We ran PET-OMat-S (machine-learned potential) on Gd substituting for La (Gd$_{\mathrm{La}}$) in GeLa$_{2}$Zn in Fm$\bar{3}$m, No. 225 (1-in-16 replacement) and found that its energy of substitution is 0.09 eV.

When Ge substituting for As (Ge$_{\mathrm{As}}$) (site 1 of 2) in As$_{5}$In$_{8}$N$_{3}$ in I$\bar{4}$m2, No. 119 (1-in-10 replacement) is calculated with SOGGA, the energy of substitution is 0.83 eV.

When P substituting for Si in SiSb4Te7 in P-3m1 (1 in 4) is calculated with optPBE-vdW, the energy of substitution is 0.64 eV.

We ran r2SCAN on P substituting for Se (site 1 of 3) in Pb4Sn3S4Se3 in Cm (1 in 9) (remark: doubtful: it includes the strain energy of another functional's geometry) and found that its energy of substitution is 1.50 eV.

When Zn substituting for Co (Zn$_{\mathrm{Co}}$) in Co$_{4}$NbSc in F$\bar{4}$3m, No. 216 (1-in-16 replacement) is calculated with MACE-MPA-0 (machine-learned potential), the energy of substitution is 0.28 eV.

We ran HSE06 on Tl substituting for In (Tl$_{\mathrm{In}}$) in Al$_{4}$GaIn$_{2}$P$_{7}$ in Imm2, No. 44 (1-in-4 replacement) (remark: doubtful: it includes the strain energy of another functional's geometry) and found that its energy of substitution is 1.04 eV.

When Ga substituting for Ge (Ga$_{\mathrm{Ge}}$) in Ge$_{3}$Y$_{5}$ in P6$_{3}$/mcm, No. 193 (1-in-12 replacement) is calculated with r2SCAN, the energy of substitution is 0.80 eV.

When Pt substituting for Cu (Pt$_{\mathrm{Cu}}$) in Cu$_{4}$PdSb in F$\bar{4}$3m, No. 216 (1-in-16 replacement) is calculated with PBEsol, the energy of substitution is -0.13 eV.

We ran r2SCAN on a substitutional K impurity at the Rb site in Rb2Ag2ZrSe2Te2 in C2 (1 of 8 replaced) and found that its energy of substitution is 0.13 eV.

When Ti substituting for Ta (Ti$_{\mathrm{Ta}}$) (site 2 of 2) in Ir$_{5}$NbTa$_{4}$ in P4/mmm, No. 123 (1-in-16 replacement) is calculated with SG4 (remark: doubtful: it includes the strain energy of another functional's geometry), the energy of substitution is -0.34 eV.

When Ti substituting for W in BaW4O12 in Im-3m (1 in 8) is calculated with r2SCAN (remark: doubtful), the energy of substitution is -2.05 eV.

When Hf substituting for Sc (Hf$_{\mathrm{Sc}}$) (5-fold site) in O$_{5}$Sc$_{2}$Zn$_{2}$ in R3m, No. 160 (1-in-8 replacement) is calculated with PBEsol, the energy of substitution is 1.46 eV.

When S substituting for O in tetragonal zircon BiVO4 in I41/amd (1 in 24) is calculated with HSE06, the energy of substitution is 2.94 eV.

We ran r²SCAN+SOC on W substituting for Nb (W$_{\mathrm{Nb}}$) in NbTiV$_{4}$ in F$\bar{4}$3m, No. 216 (1-in-4 replacement) and found that its energy of substitution is -0.23 eV.

When Sb substituting for P in BaScP2O8 in P-3m1 (1 in 6) is calculated with PBEsol, the energy of substitution is 5.62 eV.

When Cl substituting for Se (Cl$_{\mathrm{Se}}$) (site 7 of 7) in PtSSe$_{7}$Sn$_{3}$ in P1, No. 1 (1-in-14 replacement) is calculated with SG4 (remark: doubtful: it includes the strain energy of another functional's geometry), the energy of substitution is -0.46 eV.